When a neutral Se vacancy (site 1 of 3) in Bi4Se3Te3 (space group Cm) (30-atom cell) is calculated with HSEsol, the computed widest gap near the Fermi level is 0.235 eV and the computed gap between filled and empty levels is 0.235 eV.
When Sc4In2GaAlN8 (space group Cm) is calculated with r2SCAN+rVV10 (remark: doubtful: it includes the strain energy of another functional's geometry), the formation energy is -1.3 eV/atom.
When the Sn_Ge defect (site 1 of 2) in GeSi6 (space group P1) (substitution level 1/4) is calculated with HSE06, the computed widest gap near the Fermi level is 1.107 eV and the computed gap between filled and empty levels is 1.107 eV.
When MnFeCo (space group P3m1) is calculated with PET-OMat-S (machine-learned potential) (remark: without LO-TO splitting), the highest zone-center phonon is 293 cm-1.
When EuAg5 (space group P6/mmm) is calculated with MACE-MPA-0 (machine-learned potential), the formation energy is -0.2 eV/atom.
We ran vdW-DF2 on an isolated sheet of C (space group Fmmm) (thickness 1 layer) and found that its cleavage energy is 0.4 J/m2.
When MoCo (space group P4/mmm) is calculated with rVV10 (remark: doubtful: it includes the strain energy of another functional's geometry), the formation energy is 0.1 eV/atom.
We ran PBEsol on the neutral V_Mo defect in W2MoN3 (space group P-6m2) (24-atom cell, μi = μi(pure element)) and found that its formation energy is -0.8 eV.